Simulation summary

Within DFT (r2SCAN), monoclinic Ca₄IrBi (C2/c, monoclinic) is found to have a ħω_p of 1.84 eV, an RMS Fermi velocity of 3.11 ×10⁵ m/s, a ρ·λ of 47.9 ×10⁻¹⁶ Ω m², an ωp,min of 1.49 eV, a maximum plasma energy ħω_p of 2.11 eV and an electrical resistivity times electron mean free path (ρ·λ) for transport along the best axis of 36.2 ×10⁻¹⁶ Ω m².

Pd4Pt5Zn4 (I4/m) was studied in DFT (r2SCAN), where its atomic volume equals 14.6 A^3/atom.

monoclinic SrAg₂NiF₆ (P2₁/c, monoclinic) was studied in r²SCAN+U, where its electron density-of-states effective mass equals 0.38 m_0, its effective conduction band density of states (300 K) equals 5.9e+18 cm^-3, its separation between the lowest conduction band and the next one of the same spin equals 1.90 eV, its energy distance to the bottom of the conduction band of opposite spin equals 0.03 eV, its effective mass of a hole (m*h) equals 13 m_0 and its density of states effective mass of holes equals 10 m_0.

Within DFT (r2SCAN), monoclinic Ca₂TiIrO₆ (P2₁/c, monoclinic) is found to have a Bader volume averaged over Ca sites of 11.2 Å³, a Bader volume averaged over Ti sites of 6.8 Å³, a Bader volume averaged over Ir sites of 11.8 Å³ and a Bader volume averaged over O sites of 12.0 Å³.